Compound  Space group  Method  Largest long-lived d-shell local moment in the paramagnetic state [Bohr magnetons]  Highest instantaneous on-site magnetic moment of the d electrons [Bohr magnetons]
tetragonal FePd6Pt  P4/mmm  PBEsol+DMFT  3.051  3.159